vdW-DF-cx gives Hg6SSe5 (#156) (constrained to the Cd6SSe5 lattice) a calculated E_gap of 0.00 eV.

r2SCAN gives manganese molybdenum nitride (MnMoN2) (#194) a calculated E_gap of 0.00 eV.

SCAN predicts that SrMg2CO (#156) (-2.4% equibiaxial strain in (10-10)) has a calculated E_gap of 0.00 eV.

When unstrained InP (zincblende, F-43m) is measured, the band gap is 1.34 eV (300 K, direct). GW (G0W0@PBE) predicts that zinc-blende InP (F-43m) (-1.2% biaxial strain in the (110) plane) has a calculated E_gap of 0.99 eV.